{"formula": "oxygen vacancy (V_O) close to the interface between amorphous HfO2 and amorphous In2O3", "case": "0.0 Å into the amorphous HfO2 from interface 1, total charge +1, reaction: H in the O vacancy → the vacancy + H on a nearby anion", "xc": "r2SCAN + transition-state theory with a kT/h prefactor", "remark": "one path at one site in one model; may include a change elsewhere in the stack; more than one step, with one saddle converged; not checked against measurements", "base-10 logarithm of the zero-point-corrected forward rate in s⁻¹ at 125 °C": -13.4, "base-10 logarithm of the zero-point-corrected forward rate in s⁻¹ at 400 °C": -2.4}
{"formula": "interface-adjacent O vacancy in the SiO2/4H-SiC(11-20) heterostructure", "case": "0.0 Å into the amorphous SiO2 from interface 1, total charge 0, reaction: Si-Si + H2O → Si-OH + H-Si", "xc": "HISS + transition-state theory with a kT/h prefactor", "remark": "one path at one site in one model; an end point may not be fully relaxed; may include a change elsewhere in the stack; the path dips below its start; not checked against measurements", "base-10 logarithm of the zero-point-corrected forward rate in s⁻¹ at 125 °C": -1.8, "base-10 logarithm of the zero-point-corrected forward rate in s⁻¹ at 400 °C": 4.5}